First-principles data

We ran ωB97X-D3(BJ) on gaseous RuOI⁻ (quintet, anion of: iodooxoruthenium) and found that its zero-point energy is 0.075 eV.
When gaseous HfCl3(OPh)⁻ (doublet, anion of: trichloro(phenoxo)hafnium) is calculated with ωB97X-D3(BJ), the zero-point energy is 2.658 eV.